SiC(110) (F-43m) with a ScN(100) overlayer
functional: r2SCAN+rVV10 with HSE06 band edges
remark: this method missed its lab check
VBO (ScN relative to SiC): 0.53 eV
CBO (ScN relative to SiC): -0.77 eV